Calculated properties

germanium dangling bond back-bonded to three germanium atoms near the interface of GeO2 with Ge(110), 0.9 Å into the Ge from interface 1; TASK (remark: one site in one model; the same calculation in HSE06 failed its lab check on Si and SiC); effective correlation energy U (charge 0): 0.47 eV
reaction of adsorbed Mo(CH2CHCH2)4 with adsorbed O to give adsorbed Mo(CH2CHCH2)3(CH2CHCH) and adsorbed OH on Mo(110) pre-covered with 9.1 O atoms per nm², 1.75 nm² cell; harmonic transition-state theory on r²SCAN+rVV10//rev-vdW-DF2 (remark: the same calculation in rev-vdW-DF2 missed its lab check on clean surfaces' barriers; may be too fast, as any rise to the separated fragments isn't counted); log10 of the forward rate constant in s⁻¹ (200 °C, per site at unit coverages): -0.6; log10 of the forward rate constant in s⁻¹ (300 °C, per site at unit coverages): 1.8; log10 of the forward rate constant in s⁻¹ (400 °C, per site at unit coverages): 3.5
bare (111)-oriented copper surface, As atom (bonded to 2 H and C, and to Cu of the surface) of intact adsorbed AsH2(tBu), coverage 1.14 per nm²; PBEsol ΔSCF on r²SCAN+rVV10 geometries (remark: not checked against measurements); core-level As 3d5/2 binding-energy shift (relative to As bonded to 2 H and C in gaseous AsH2(tBu), after adding the adsorbate-free surface's work function): -0.65 eV
slab model of the orthorhombic Pca21 ZrO2 (100) surface (free-standing, 6 cation layers), polar axis c, 1×2 cell, bare, doped with 1 La for Zr and 1 F for O per 51 Å² cell, dopants in the outermost cation layer; r²SCAN+rVV10 (remark: not checked against measurements; the doped film is only metastable); mean effective coordination number of La: 3.9; mean bond length of La: 2.304 Å; mean Bader charge of La: 2.19 e; mean number of cations bound to F: 2; mean bond length of F: 2.290 Å; mean Bader charge of F: -0.80 e
splitting of surface-bound C2H4 into 2 surface-bound CH2 fragments on aluminum-terminated NiAl(100); harmonic transition-state theory on rev-vdW-DF2 (remark: this method missed its lab check on barriers); log10 of the forward rate constant in s⁻¹ (200 °C): -3.3; log10 of the forward rate constant in s⁻¹ (300 °C): -0.4; log10 of the forward rate constant in s⁻¹ (400 °C): 1.6; log10 of the backward rate constant in s⁻¹ (300 °C, per site at unit coverages): -4.2; log10 of the reaction probability per collision from the gas (300 °C): -1.3
3C-SiC crystal (F-43m) with 1.5×10²¹ manganese atoms per cubic centimeter incorporated on 3.12% of its carbon sites, periodic array of neutral dopants, at the undoped r2SCAN lattice, site symmetry m, no spin-orbit coupling; HSE06 on r²SCAN geometries (remark: not checked against measurements; another form is close in energy, and other methods may prefer it); shift on doping of the fourth-lowest level into which the conduction band edge splits (minority spin): 0.367 eV; spectral weight of the fourth-lowest level into which the conduction band edge splits (minority spin): 22 %; shift on doping of the fifth-lowest level into which the conduction band edge splits (minority spin): 0.427 eV; spectral weight of the fifth-lowest level into which the conduction band edge splits (minority spin): 22 %
amorphous InGaZnO4 with 6.9 OH per nm², band of the bend of OH bonded to Ga (one mode per cell) at the reacting site before the step O-SiH2(NHtBu)* + H2O → O-SiH2(OH)* + tBuNH2 (earlier: SiH2(NHtBu)2 binds at O-H and loses NHtBu as tBuNH2), 1.2 nm² cell; rev-vdW-DF2 (remark: not checked against measurements; one small patch, and a learned potential made the glass); infrared intensity (per cell, field normal to the surface): 1.4 km/mol
OH dissociation (OH* → H* + O*) on Mo3Si(110), Si terminated, at an Si precoverage of 17.7 per nm², 1.35 nm² cell; harmonic transition-state theory on r²SCAN+rVV10//rev-vdW-DF2 (remark: the same calculation in rev-vdW-DF2 missed its lab check on clean surfaces' barriers; the surface itself rearranges; the layer rearranges into a lower form than its reference; the search may have missed a lower arrangement of the layer; the barrier may be too low, as DFT didn't follow the whole path); log10 of the backward rate constant in s⁻¹ (300 °C, per site at unit coverages): -2.4
vacant N site near the interface of Si3N4 on both polar faces of GaN, 1.2 Å into the amorphous Si3N4 from interface 1, the Ga face, (0001), of GaN against Si3N4; TASK (remark: one site in one model; one charge is only metastable; the glass itself may hold the carrier; the same calculation in HSE06 missed its lab check); transition level above valence band of GaN (+3/+1): 0.30 eV; transition level above valence band of GaN (+2/+1): -0.02 eV
Ga2O3 (amorphous), Ga atom (bonded to 4 O; 3.45 Å from the defect) at interstitial H (charge +1; as a hydroxyl; nearest metals Ga at 2.4 Å, Ga at 2.4 Å, Ga at 2.5 Å, Ga at 2.5 Å and Ga at 2.6 Å); r2SCAN meta-GGA (remark: not checked against measurements; a learned potential made the glass; without the cell's charged background, about 0.2 eV higher per unit of positive charge; with the core hole its sign may differ); initial-state Ga 1s binding-energy shift (relative to its element's mean in the defect-free film): 0.07 eV; initial-state Ga 1s binding-energy shift (relative to the same atom without the defect): 0.12 eV
h-BN in P63/mmc, Be on B's site next to N on B's site, at the measured lattice, charge -1, atom: Be with 3 N at 1.54 to 1.56 Å, part of the defect; r²SCAN ΔSCF (remark: such values missed their lab check, which had only other elements; functionals differ on Be's initial-state shifts); initial-state part of the Be 1s shift (relative to Be on B's site at charge -1): 0.25 eV; final-state (screening) part of the Be 1s shift (relative to Be on B's site at charge -1): -0.04 eV
MgZnO2 (Pmc21) with Si replacing 6.25% of the Zn atoms, i.e. 1.3×10²¹ Si atoms per cm³, ordered alloy, periodic array of neutral dopants, at the undoped r2SCAN lattice, no spin-orbit coupling; TASK on r²SCAN geometries (remark: not checked against measurements); Fermi level above the conduction band edge: 1.473 eV
adsorbed iridium cluster of 5 atoms on clean monoclinic WO3(001), lowest form found, unreacted with the surface; rev-vdW-DF2 (remark: the same calculation in r2SCAN+rVV10 missed its lab check); energy per atom relative to the bulk metal: 2.33 eV; binding energy per atom against free atoms (positive if bound): 5.38 eV; energy to split into adsorbed clusters of 3 and 2 atoms: 3.86 eV
pristine rutile SnO2(110), surface O atom (bonded to 2 Sn, and to Mo of the adsorbate; 0.2 Å above the adsorbate-free surface's top heavy atom) beside reacted MoF6 (split into F5Mo (on O and Sn) and F (on Sn)), coverage 0.78 per nm²; r²SCAN ΔSCF on r²SCAN+rVV10 geometries (remark: its lab check passed, but had no case like this; other products may be lower; less sure, as electrons probably drifted into a level that the hole pulls down); core-level O 1s binding energy (from the vacuum level of the adsorbate-free surface, calibrated to one measured line): 538.25 eV; core-level O 1s binding-energy shift (relative to the substrate's own line): 1.31 eV; final-state (screening) part of the O 1s shift (relative to the substrate's own line): -0.25 eV
surface reaction between Al(CH3)3Cl* and Rh(PF3)2* giving Rh(CH3)(PF3)2* and Al(CH3)2Cl* on rhodium (100); RPBE//rev-vdW-DF2 (remark: this method puts whole depositions too far uphill; a ligand is bound by another atom than usual; a bond is so stretched that an adsorbate may be little more than its pieces); reaction energy (each species adsorbed separately): -0.98 eV
free-standing α-Al2O3 in the corundum structure (R-3c, (0001) slab, thickness = 7 cation layers), indexed on a 4.8 × 4.8 × 13.0 Å cell, 2×2 cell, bare, doped with 1 In for Al per 78 Å² cell, dopants in the second cation layer; PBEsol on r²SCAN+rVV10 geometries (remark: the same calculation in r2SCAN+rVV10 missed its lab check); segregation energy from the film's middle (negative if favorable): -0.126 eV per In
bare (111)-oriented silver surface, ordered monolayer of the thiol C7H8S (R-SH → RS* + ½ H2, R = benzyl), 3.97 molecules per nm², 2 per cell; r²SCAN+rVV10 on rev-vdW-DF2 geometries (remark: this kind of calculation missed its lab check; without the metal adatoms that real thiolates bind; such changes were mostly too negative); change in work function on coating: -0.53 eV
amorphous ternary oxide containing indium and gallium in a mole ratio of 3 to 1, O atom (bonded to 4 In; 3.59 Å from the defect) at an O vacancy (charge +2; the missing O was bonded to 3 In and 1 Ga; nearest metals Ga at 2.0 Å, In at 2.3 Å, In at 2.7 Å, In at 2.8 Å and In at 3.1 Å); LAK on r²SCAN geometries (remark: such values missed their lab check; a learned potential made the glass); quadrupole coupling C_Q of ¹⁷O: 2.10 MHz
amorphous ternary oxide containing indium and zinc in a mole ratio of 5 to 1, O atom (bonded to 3 In and 1 Zn; 2.80 Å from the defect) at an O vacancy (charge 0; the missing O was bonded to 2 In and 1 Zn; nearest metals Zn at 1.7 Å, In at 2.1 Å, In at 2.5 Å, Zn at 2.7 Å and In at 3.0 Å); LAK on r²SCAN geometries (remark: such values missed their lab check; a learned potential made the glass; it may ionize in a larger cell; the sign means little, as η is near 1); quadrupole coupling C_Q of ¹⁷O: -1.70 MHz
amorphous SiO2 with 4.1 OH/nm², band of the O-H stretch of hydrogen-bonded OH bonded to Si (one mode per cell) at the reacting site after the step O-H* + O-MoOCl3* → (O)2MoOCl2* + HCl (earlier: MoOCl4 binds at O-H and loses Cl as HCl), 1.5 nm² cell; GGA-PBEsol (remark: such values missed their lab check in r2SCAN+rVV10; one small patch, and a learned potential made the glass; another conformer than in r2SCAN+rVV10; the product may have lower forms); harmonic wavenumber: 3267 cm-1
amorphous InGaZnO4 capped with amorphous HfO2, O vacancy (charge 0; 0.9 Å into the amorphous InGaZnO4 from the interface; nearest its centre are Ga at 1.5 Å, Ga at 1.8 Å and O at 2.2 Å) in a stack; PBEsol on HSE06 geometries (remark: atoms' shifts narrowly missed their lab check; one small model of the interface); initial-state O 1s binding-energy shift caused by the defect (one atom 3.2 Å from the defect's centre): 0.14 eV; initial-state Hf 4f binding-energy shift caused by the defect (one atom 3.2 Å from the defect's centre): -0.13 eV; initial-state O 1s binding-energy shift caused by the defect (one atom 3.3 Å from the defect's centre): -0.06 eV; initial-state O 1s binding-energy shift caused by the defect (one atom 3.4 Å from the defect's centre): -0.15 eV; initial-state In 3d binding-energy shift caused by the defect (one atom 3.5 Å from the defect's centre): 0.17 eV
wurtzite GaN in P63mc, Ca on Ga's site next to Fe on Ga's site, in its lowest form at each charge; r2SCAN meta-GGA (remark: not checked against measurements); transition level above valence band (0/-1): 0.74 eV; pressure coefficient of the transition level's height above the valence band (0/-1): 10 meV/GPa; pressure coefficient of the transition level's depth below the conduction band (0/-1): 26 meV/GPa
isolated slab with 6 metal-atom layers built from bulk P21/c Hf0.5Zr0.5O2 in the (010) orientation, Hf and Zr in alternate planes, with 2 × (O replaced by 2 F) on each face per 27 Å² cell; HSE06 on r²SCAN+rVV10 geometries (remark: not checked against measurements); magnitude of the difference between its faces' vacuum levels: 0.91 eV; change in ionisation energy from the bare film (from the bulk band edge, mean of both faces): 0.53 eV
Mn-substituted Si3Ge (P-4m2, 2.08% of Si atoms replaced, dopant density 7.5×10²⁰ cm⁻³), ordered alloy, periodic array of neutral dopants, site beside 2 Si and 2 Ge, at the undoped r2SCAN lattice, site symmetry mm2, no spin-orbit coupling; TASK on r²SCAN geometries (remark: not checked against measurements; another form is close in energy, and other methods may prefer it; its carriers are neither clearly free nor bound; the valence band edge is ill-defined); mean energy of the minority-spin Mn d level in the conduction band (above the valence band edge): 2.15 eV; bottom of the minority-spin Mn d level in the conduction band (above the valence band edge): 1.56 eV; top of the minority-spin Mn d level in the conduction band (above the valence band edge): 3.22 eV; filling of the minority-spin Mn d level in the conduction band: 0.0 %; share on Mn of the minority-spin Mn d level in the conduction band: 39 %